{"compound": "CF₂O(ads) on Co(0001)", "method": "rev-vdW-DF2", "shortest bond from adsorbate O to surface Co [Å]": 2.02, "shortest bond from adsorbate C to surface Co [Å]": 1.94, "O-C bond length within the adsorbate [Å]": 1.36, "C-F bond length within the adsorbate [Å]": 1.38}
{"compound": "CH₃OH on the Co/Si-terminated (110) surface of CoSi₂", "method": "rev-vdW-DF2", "shortest bond from adsorbate O to surface Co [Å]": 2.12, "C-H bond length within the adsorbate [Å]": 1.10, "C-O bond length within the adsorbate [Å]": 1.45, "O-H bond length within the adsorbate [Å]": 0.98}